{"formula": "InGaZnO4 quenched into the amorphous state at 270 K ps⁻¹", "case": "In atom (bonded to 5 O; to 6 O without the defect; 3.49 Å from the defect) at an O vacancy holding one H (charge +1; as H on metal; the missing O was bonded to 1 In and 3 Zn; nearest metals Zn at 1.9 Å, Zn at 2.3 Å, In at 2.6 Å, Zn at 2.9 Å and Ga at 3.2 Å)", "xc": "HSE06 on r²SCAN geometries", "remark": "such values missed their lab check, which had only other elements; a learned potential made the glass; includes a lasting rearrangement of the glass", "quadrupole coupling C_Q of ¹¹⁵In [MHz]": 374}